AlCrW2O8 (P2/c)
functional: r2SCAN+U and HSE06
optical permittivity ε_opt: 6.02
ionic contribution to the dielectric constant: 11.7
index of refraction: 2.45
Δn: 0.209
below-gap reflectance: 0.177
electronic dipole polarizability: 18.4 Å³ per formula unit

NaNd3GeS7 (P63)
functional: HSE06
optical permittivity ε_opt: 6.17
index of refraction: 2.48
Δn: 0.033
below-gap reflectance: 0.182
electronic dipole polarizability: 40.4 Å³ per formula unit

TlCl2 (I41/a)
functional: HSE06
optical permittivity ε_opt: 3.57
index of refraction: 1.89
Δn: 0.014
below-gap reflectance: 0.095
electronic dipole polarizability: 10.1 Å³ per formula unit

bonshtedtite (Na3Fe(CO3)(PO4))
functional: HSE06
optical permittivity ε_opt: 2.48
index of refraction: 1.57
Δn: 0.053
below-gap reflectance: 0.050
electronic dipole polarizability: 11.9 Å³ per formula unit

LaYO2(O2) (Cm)
functional: HSE06
optical permittivity ε_opt: 3.77
index of refraction: 1.94
Δn: 0.097
below-gap reflectance: 0.102
electronic dipole polarizability: 9.72 Å³ per formula unit

Cs2DyCl5 (Pnma)
functional: r2SCAN and r2SCAN+rVV10
remark: has imaginary modes
optical permittivity ε_opt: 2.74
ionic contribution to the dielectric constant: 3.98
index of refraction: 1.65
Δn: 0.014
below-gap reflectance: 0.061
electronic dipole polarizability: 22.9 Å³ per formula unit

ZnMo2O7 (P21)
functional: HSE06
optical permittivity ε_opt: 3.37
index of refraction: 1.84
Δn: 0.074
below-gap reflectance: 0.087
electronic dipole polarizability: 15.8 Å³ per formula unit

Sr3ZnON2 (P4/mmm)
functional: r2SCAN
optical permittivity ε_opt: 4.99
ionic contribution to the dielectric constant: 12.4
index of refraction: 2.23
Δn: 0.286
below-gap reflectance: 0.145
electronic dipole polarizability: 17.5 Å³ per formula unit

CaLaFeSnO6 (Pc)
functional: HSE06
optical permittivity ε_opt: 4.42
index of refraction: 2.10
Δn: 0.016
below-gap reflectance: 0.126
electronic dipole polarizability: 15.8 Å³ per formula unit

Cs3B6H12Se4Br (P63mc)
functional: HSE06
optical permittivity ε_opt: 3.04
index of refraction: 1.74
Δn: 0.000
below-gap reflectance: 0.074
electronic dipole polarizability: 42.8 Å³ per formula unit

SrMg2Al2N4 (Cm)
functional: r2SCAN
optical permittivity ε_opt: 4.82
ionic contribution to the dielectric constant: 9.02
index of refraction: 2.20
Δn: 0.065
below-gap reflectance: 0.140
electronic dipole polarizability: 14.8 Å³ per formula unit

Sr4Ta2O9 (P63/m)
functional: r2SCAN
optical permittivity ε_opt: 3.43
ionic contribution to the dielectric constant: 15.0
index of refraction: 1.85
Δn: 0.097
below-gap reflectance: 0.089
electronic dipole polarizability: 25.2 Å³ per formula unit

PtN2S2 (C2/m)
functional: HSE06
optical permittivity ε_opt: 6.33
index of refraction: 2.52
Δn: 1.185
below-gap reflectance: 0.186
electronic dipole polarizability: 15.2 Å³ per formula unit

Rb2HgF4 (I4/mmm)
functional: r2SCAN
remark: has imaginary modes
optical permittivity ε_opt: 2.37
index of refraction: 1.54
Δn: 0.040
below-gap reflectance: 0.045
electronic dipole polarizability: 10.8 Å³ per formula unit
maximum polar-mode LO frequency ω_LO: 424 cm⁻¹

Ni2ScSbO6 (R3)
functional: HSE06
optical permittivity ε_opt: 4.18
index of refraction: 2.04
Δn: 0.017
below-gap reflectance: 0.118
electronic dipole polarizability: 13.3 Å³ per formula unit

LiZn(CO3)(OH) (Pmn21)
functional: r2SCAN
optical permittivity ε_opt: 2.50
ionic contribution to the dielectric constant: 3.35
index of refraction: 1.58
Δn: 0.154
below-gap reflectance: 0.051
electronic dipole polarizability: 6.64 Å³ per formula unit

LiH3As2O7 (C2/m)
functional: HSE06
optical permittivity ε_opt: 2.65
index of refraction: 1.63
Δn: 0.050
below-gap reflectance: 0.057
electronic dipole polarizability: 11.3 Å³ per formula unit

CaSc2Te4 (P2/m)
functional: r2SCAN and r2SCAN+rVV10
optical permittivity ε_opt: 8.91
ionic contribution to the dielectric constant: 8.76
index of refraction: 2.98
Δn: 0.543
below-gap reflectance: 0.248
electronic dipole polarizability: 37.7 Å³ per formula unit

SiP (R-3m)
functional: r2SCAN and r2SCAN+rVV10
optical permittivity ε_opt: 8.92
ionic contribution to the dielectric constant: 0.67
index of refraction: 2.99
Δn: 0.504
below-gap reflectance: 0.248
electronic dipole polarizability: 7.09 Å³ per formula unit

C12H8AgF6N6P (P-1)
functional: r2SCAN and r2SCAN+rVV10
remark: has imaginary modes
optical permittivity ε_opt: 4.23
index of refraction: 2.06
Δn: 1.216
below-gap reflectance: 0.120
electronic dipole polarizability: 45.2 Å³ per formula unit
maximum polar-mode LO frequency ω_LO: 3228 cm⁻¹

BaGa2TeO6 (C2/c)
functional: r2SCAN
optical permittivity ε_opt: 3.57
ionic contribution to the dielectric constant: 6.08
index of refraction: 1.89
Δn: 0.122
below-gap reflectance: 0.095
electronic dipole polarizability: 17.2 Å³ per formula unit

SmN (Fm-3m)
functional: r2SCAN
remark: has imaginary modes
optical permittivity ε_opt: 15.6
index of refraction: 3.95
Δn: 0.000
below-gap reflectance: 0.355
electronic dipole polarizability: 6.39 Å³ per formula unit
maximum polar-mode LO frequency ω_LO: 441 cm⁻¹

SrPdPt2O6 (Cmmm)
functional: r2SCAN
optical permittivity ε_opt: 9.67
ionic contribution to the dielectric constant: 4.27
index of refraction: 3.11
Δn: 0.114
below-gap reflectance: 0.264
electronic dipole polarizability: 21.8 Å³ per formula unit

Rb2PO3F (Pnma)
functional: r2SCAN
optical permittivity ε_opt: 2.23
ionic contribution to the dielectric constant: 3.74
index of refraction: 1.49
Δn: 0.024
below-gap reflectance: 0.039
electronic dipole polarizability: 8.81 Å³ per formula unit